{"compound": "copper chromium fluoride CuCrF5", "space_group": "C2/c, No. 15", "method": "r2SCAN+U", "E_hull [meV/atom]": 58, "mass per unit volume [g cm⁻³]": 4.13}